| compound | space group | case | method | remark | result |
|---|---|---|---|---|---|
| B1 RbCl | - | point defect Clᵢ[0], supercell size: 32 atoms | PBEsol | - | largest shift of a host atom 0.291 Å |
| Au₅Sb | R32, rhombohedral | point defect Bi_Sb, on 1 of 4 sublattice sites | PBEsol | - | lattice constant a 5.224 Å; lattice constant c 13.95 Å; mean distance from the doped site to its 12 nearest neighbours 3.011 Å; change in volume per atom 1.048 % |
| SnZnSSe | R3m, rhombohedral | 2D sheet, 1-layer | rev-vdW-DF2 | doubtful | electron affinity 4.10 eV |
| Sc₂InN₃ | P-3m1, trigonal | (10-10) surface, film thickness 8.4 Å | PBEsol | - | electron affinity 3.45 eV |
| HfZrS₄ | C2/m, monoclinic | - | PBE+D3(BJ) | - | hole mass (harmonic mean over directions) 0.642 m_e |
| TiCu₂ | Cmcm, orthorhombic | (001) surface, film thickness 8.7 Å | LDA | - | work function 4.82 eV |
| BiRuO₃ | R3c, rhombohedral | point defect Pd_Ru, 12.5% Pd doping | PW91 | - | density of states within about 0.4 eV of the Fermi level 0.608 states/eV per atom |
| W₂S₃Se | Cm, monoclinic | 2D sheet, 1-layer | PBE | - | calculated smallest direct gap 1.837 eV |
| NiAl | R-3m, rhombohedral | - | PBE | - | density of states within about 0.2 eV of the Fermi level 0.403 states/eV per atom; mean Fermi velocity 6.308 10⁵ m/s |
| CdZnCl₂Br₂ | Cm, monoclinic | - | LDA | - | volume 23.8 Å³ per atom |
| BaHfO₂S | P4mm, tetragonal | point defect Hfᵢ[0], supercell size: 30 atoms | PBEsol | doubtful | net spin moment of the cell 0.248 μB; largest spin moment on one atom 0.084 μB |
| GeSb₂Te₄ | R-3m, rhombohedral | point defect V_Te[0] (next to 3 Ge and 3 Te), 28-atom supercell, elemental reference states | PBE | - | formation energy 0.67 eV |